crystal & symmetry & case & theory & vacuum work function [eV] \\
\hline
Ir₃S₈(112̄0) slab & R3̄, rhombohedral & terminated by IrS₂ over S & r2SCAN & 5.35 \\
Au₅Ba(101̄0) slab & P6/mmm, hexagonal & terminated by BaAu over Au & r2SCAN & 3.10 \\
Y4Rh9Ge5 & R-3m & (10-11) surface, ending in half a plane of Y over Rh, Y and Ge & r2SCAN & 3.56 \\
MgTm₂Ge₂(1 0 0) slab & P4/mbm, tetragonal & terminated by Ge over Tm & r2SCAN & 3.99 \\
Al2IrO6 & P42/mnm & (100) surface, ending in O (out of 3 O) over 2 O (out of 3 O) and Al2Ir & r2SCAN & 6.87 \\
CdHo₂Ge₂(1 0 0) slab & P4/mbm, tetragonal & terminated by half a layer of Cd over Ge & r2SCAN & 4.08 \\
ErFe2Si2 & I4/mmm & (001) surface, ending in half a plane of Er over Si & r2SCAN & 2.68 \\
GaEu(1 0 0) slab & C2/m, monoclinic & terminated by Eu over Eu and 2 Ga & r2SCAN & 2.65 \\
Tl₃Ho(1 1 1) slab & Pm3̄m, cubic & terminated by Tl3Ho over Tl3Ho & r2SCAN & 3.81 \\
InPd₂Sc₂(1 0 0) slab & P4/mbm, tetragonal & terminated by In over Pd & r2SCAN & 4.27 \\
Sn₂AgSb₃(0 0 1) slab & Cc, monoclinic & terminated by Ag over 2 Sn & r2SCAN+rVV10 & 4.12 \\
Ru₂LaSi₂(1 0 3) slab & I4/mmm, tetragonal & terminated by Ru over Si & r2SCAN & 3.91 \\
β-WP₂(0 1 0) slab & - & terminated by P over W & r2SCAN & 4.95 \\
CrV₃Nb₂(011̄2) slab & R3̄m, rhombohedral & terminated by VCr over Nb & r2SCAN & 3.70 \\
PtScGe(1 0 0) slab & Pnma, orthorhombic & terminated by half a layer of Sc over PtGe & r2SCAN & 2.82 \\
La₄AsS₃(1 0 1) slab & I4/mmm, tetragonal & terminated by LaS over LaAs & r2SCAN+rVV10 & 2.25 \\
YPt2In & P63/mmc & (0001) surface, ending in Pt over In & r2SCAN & 4.54 \\
AlGa₃Sr₃(0 0 1) slab & C2/m, monoclinic & terminated by SrGa over Sr & r2SCAN & 2.70 \\
Sc₃Se₂S(0 0 1) slab & Immm, orthorhombic & terminated by Se over Sc & r2SCAN & 3.08 \\
Zr5MnSb3 & P-62m & (0001) surface, ending in half a plane of Zr over Zr3Sb3 & r2SCAN & 3.21 \\
HoPd2Sn & Fm-3m & (111) surface, ending in Ho over Pd & r2SCAN & 2.64 \\
LiMg2Tl & Fm-3m & (100) surface, ending in 2 Mg over LiTl & r2SCAN & 3.52 \\
In₂Mg₂Ca₂N(1 0 1) slab & I4₁/amd, tetragonal & terminated by Mg over CaN, Mg and In & r2SCAN & 3.00 \\
HfRuIrGa & F-43m & (100) surface, ending in HfGa over RuIr & r2SCAN & 3.80 \\